Crystal & Case & Functional & Remark & Zinc 2p core-level binding energy minus its mean value in the film without defects [eV] \\
\hline
InGaZnO$_4$ (amorphous) & Zn atom (neighbours O at 1.95, 1.95, 1.98 and 2.02 Å; nearest metal In at 2.97 Å; 3.88 Å from the defect) at interstitial H (charge +1; as a hydroxyl; nearest metals Zn at 2.3 Å, Zn at 2.6 Å, Zn at 2.6 Å, Zn at 2.7 Å and Ga at 2.8 Å) & HSE06 ΔSCF on r2SCAN geometries & not checked against measurements; a learned potential made the glass; without the cell's charged background, about 0.2 eV higher per unit of positive charge & 0.20 \\